Computed values

| compound | space group | case | functional | dNN(Sr–Se) at q = +1 [Å] | magnitude of the Sr displacement from its lattice site for defect charge +1 [Å] | dNN(Sr–Se) at q = -1 [Å] | magnitude of the Sr displacement from its lattice site for defect charge -1 [Å] |
|---|---|---|---|---|---|---|---|
| arsenic triselenide (As₂Se₃) | C2/m | Sr incorporated on the As sublattice (Sr_As), 4i lattice site, nearest-neighbour shell of 3 Se atoms, mean separation 2.47 Å | HSE06 | 3.06 | 1.06 | 3.02 | 0.73 |